Calculated properties

Task: estimate the PET-OMat-S (machine-learned potential) result for NaIBr3 [P-1].
Answer: volume 38 Å3/atom

Task: estimate the DFT-r2SCAN result for manganese substituting for iron in Zr3FeSi3 [C2/m] (substitution level 1/6).
Answer: mean density of states in a window of roughly ±0.4 eV centred on E_F 0.489 states/eV per atom

Q: What does DFT-r2SCAN give for NaLaNiWO6 [P21/m]?
A: The highest spin magnetic moment among all atomic sites is 1.663 μB.

Task: estimate the DFT-PBEsol result for Bi4SnSiO10 [Cm].
Answer: hole effective mass (harmonic mean over directions) 1.433 mₑ